Computed values

We ran DFT (r2SCAN) on Li$_{2}$CeN$_{2}$ (P$\bar{3}$m1) and found that its optical dielectric constant is 7.80, its ionic contribution to the dielectric constant is 20.3, its optical index n is 2.79, its linear birefringence is 0.536, its below-gap reflectance is 0.224 and its α$_{el}$ is 9.97 Å³ per formula unit.
We ran hybrid DFT (HSE06) on Ag$_{2}$BiScS$_{4}$ (P2/m) and found that its optical dielectric constant is 9.89, its optical index n is 3.15, its linear birefringence is 0.391, its below-gap reflectance is 0.268 and its α$_{el}$ is 29.9 Å³ per formula unit.
When Ba$_{2}$SrCaS$_{4}$ (P2/m) is calculated with hybrid DFT (HSE06), the optical dielectric constant is 4.37, the optical index n is 2.09, the linear birefringence is 0.009, the below-gap reflectance is 0.125 and the α$_{el}$ is 29.0 Å³ per formula unit.
We ran DFT (PBEsol) on Ba(O$_{2}$)$_{5}$ (P4/mcc) and found that its optical dielectric constant is 5.49, its ionic contribution to the dielectric constant is 7.37, its optical index n is 2.34, its linear birefringence is 0.329, its below-gap reflectance is 0.161 and its α$_{el}$ is 23.3 Å³ per formula unit.
When ErCrO$_{4}$ (I4$_{1}$22) is calculated with hybrid DFT (HSE06), the optical dielectric constant is 4.11, the optical index n is 2.03, the linear birefringence is 0.221, the below-gap reflectance is 0.115 and the α$_{el}$ is 9.34 Å³ per formula unit.
We ran hybrid DFT (HSE06) on ZnMnSnO$_{4}$ (P4$_{1}$22) and found that its optical dielectric constant is 3.82, its optical index n is 1.96, its linear birefringence is 0.002, its below-gap reflectance is 0.105 and its α$_{el}$ is 9.82 Å³ per formula unit.
When cubic CsMgPO$_{4}$·6H$_{2}$O is calculated with hybrid DFT (HSE06), the optical dielectric constant is 2.20, the optical index n is 1.48, the linear birefringence is 0.000, the below-gap reflectance is 0.038 and the α$_{el}$ is 17.1 Å³ per formula unit.
We ran hybrid DFT (HSE06) on CuZn$_{2}$WO$_{6}$ (P1) and found that its optical dielectric constant is 4.73, its optical index n is 2.18, its linear birefringence is 0.152, its below-gap reflectance is 0.137 and its α$_{el}$ is 14.6 Å³ per formula unit.
When MgRh$_{2}$Se$_{4}$ (Fd$\bar{3}$m) is calculated with hybrid DFT (HSE06), the optical dielectric constant is 10.5, the optical index n is 3.24, the linear birefringence is 0.000, the below-gap reflectance is 0.279 and the α$_{el}$ is 27.1 Å³ per formula unit.
We ran hybrid DFT (HSE06) on CaMn2(P2O7)2 (P1) and found that its optical dielectric constant is 3.04, its optical index n is 1.74, its linear birefringence is 0.175, its below-gap reflectance is 0.074 and its α$_{el}$ is 24.6 Å³ per formula unit.
We ran DFT (r2SCAN) on Cs$_{2}$NaAl$_{3}$F$_{12}$ (R$\bar{3}$m) and found that its optical dielectric constant is 2.02, its ionic contribution to the dielectric constant is 5.03, its optical index n is 1.42, its linear birefringence is 0.005, its below-gap reflectance is 0.030 and its α$_{el}$ is 15.8 Å³ per formula unit.
When CsFeS$_{2}$ (Immm) is calculated with r2SCAN+rVV10 and HSE06, the optical dielectric constant is 4.43, the ionic contribution to the dielectric constant is 3.16, the optical index n is 2.10, the linear birefringence is 0.497, the below-gap reflectance is 0.127 and the α$_{el}$ is 14.4 Å³ per formula unit.
When bismuth vanadium tetraoxide (BiVO$_{4}$) (Cmcm) is calculated with hybrid DFT (HSE06), the optical dielectric constant is 4.51, the optical index n is 2.12, the linear birefringence is 0.044, the below-gap reflectance is 0.130 and the α$_{el}$ is 12.4 Å³ per formula unit. As measured, BiVO4 (phase not stated) has a refractive index of 2.45 (at 670 nm, mean index).
We ran hybrid DFT (HSE06) on CsTlO$_{2}$ (R$\bar{3}$m) and found that its optical dielectric constant is 4.76, its optical index n is 2.18, its linear birefringence is 0.255, its below-gap reflectance is 0.138 and its α$_{el}$ is 9.73 Å³ per formula unit.
We ran hybrid DFT (HSE06) on SbO(AsO$_{4}$) (P2$_{1}$2$_{1}$2$_{1}$) and found that its optical dielectric constant is 3.00, its optical index n is 1.73, its linear birefringence is 0.048, its below-gap reflectance is 0.072 and its α$_{el}$ is 9.53 Å³ per formula unit.
When Zn2Pd3O8 (C2/m) is calculated with hybrid DFT (HSE06), the optical dielectric constant is 6.71, the optical index n is 2.59, the linear birefringence is 0.593, the below-gap reflectance is 0.196 and the α$_{el}$ is 22.9 Å³ per formula unit.
We ran hybrid DFT (HSE06) on NASICON-type calcium zirconium phosphate and found that its optical dielectric constant is 2.74, its optical index n is 1.65, its linear birefringence is 0.003, its below-gap reflectance is 0.061 and its α$_{el}$ is 44.9 Å³ per formula unit.
When BaB2Se4 (Cc) is calculated with r2SCAN and r2SCAN+rVV10, the optical dielectric constant is 5.40, the ionic contribution to the dielectric constant is 4.49, the optical index n is 2.32, the linear birefringence is 0.163, the below-gap reflectance is 0.158 and the α$_{el}$ is 23.9 Å³ per formula unit.
When BiGaTeO$_{6}$ (P312) is calculated with DFT (r2SCAN), the optical dielectric constant is 4.66, the ionic contribution to the dielectric constant is 19.5, the optical index n is 2.16, the linear birefringence is 0.014, the below-gap reflectance is 0.135 and the α$_{el}$ is 15.2 Å³ per formula unit.
We ran hybrid DFT (HSE06) on LiH2PO4 (Pna21) and found that its optical dielectric constant is 2.20, its optical index n is 1.48, its linear birefringence is 0.016, its below-gap reflectance is 0.038 and its α$_{el}$ is 5.55 Å³ per formula unit.
We ran hybrid DFT (HSE06) on rubidium metaborate (RbBO$_{2}$) (R$\bar{3}$c) and found that its optical dielectric constant is 2.31, its optical index n is 1.52, its linear birefringence is 0.097, its below-gap reflectance is 0.042 and its α$_{el}$ is 4.67 Å³ per formula unit.
When Ba$_{4}$Nb$_{2}$WO$_{12}$ (R3m) is calculated with hybrid DFT (HSE06), the optical dielectric constant is 4.35, the optical index n is 2.09, the linear birefringence is 0.119, the below-gap reflectance is 0.124 and the α$_{el}$ is 34.3 Å³ per formula unit.
When MgV4O9 (P4/n) is calculated with hybrid DFT (HSE06), the optical dielectric constant is 3.84, the optical index n is 1.96, the linear birefringence is 0.032, the below-gap reflectance is 0.105 and the α$_{el}$ is 18.7 Å³ per formula unit.
When double perovskite Ba$_{2}$HoSbO$_{6}$ is calculated with DFT (r2SCAN), the optical dielectric constant is 3.97, the ionic contribution to the dielectric constant is 17.1, the optical index n is 1.99, the linear birefringence is 0.000, the below-gap reflectance is 0.110 and the α$_{el}$ is 17.7 Å³ per formula unit.